DFT results

## iron titanium silicide Fe₄TiSi₃ (P4/mmm), neutral Si-on-Ti antisite (Si(Ti)), vs. pure elements, 32 atoms/cell
SG4 results
defect formation energy: 0.68 eV

## La-Ru-Pd-Al compound LaRuPd₂Al₄ (R-3m), neutral Al-on-Ru antisite (Al(Ru)), vs. pure elements, 32 atoms/cell
MS0 results
remark: doubtful: it includes the strain energy of another functional's geometry
defect formation energy: 1.80 eV

## barium strontium iron oxide BaSrFe₂O₆ (P4/mmm), neutral Ba-site vacancy (V(Ba)), vs. pure elements, 40 atoms/cell
r2SCAN results
remark: doubtful: two programs disagree under PBEsol
defect formation energy: 9.05 eV

## cadmium mercury zinc telluride Cd₂HgZnTe₄ (Pmm2), neutral Cd-site vacancy (V(Cd)), vs. pure elements, 32 atoms/cell
PET-OMAD-S (machine-learned potential) results
defect formation energy: 2.04 eV

## Pd-Ag-Zn compound Pd₅AgZn₄ (P4/mmm), neutral Zn-site vacancy (V(Zn)) (site 2 of 2), vs. pure elements, 40 atoms/cell
PBEsol results
defect formation energy: 2.01 eV

## Sr-Pd-Zn compound Sr₄Pd₅Zn₃ (P-6m2), neutral Zn-site vacancy (V(Zn)) (site 1 of 2), vs. pure elements, 36 atoms/cell
optB88-vdW results
remark: doubtful: it includes the strain energy of another functional's geometry
defect formation energy: 1.27 eV

## Mg-La-Zn compound Mg₃La₄Zn (P4/mmm), neutral Zn-on-La antisite (Zn(La)) (14-fold site), vs. pure elements, 32 atoms/cell
SevenNet-0 (machine-learned potential) results
defect formation energy: 0.64 eV

## Pd3Au8 (C2/m), neutral Au interstitial, 33-atom cell, Au-rich
MACE-MPA-0 (machine-learned potential) results
defect formation energy: 3.60 eV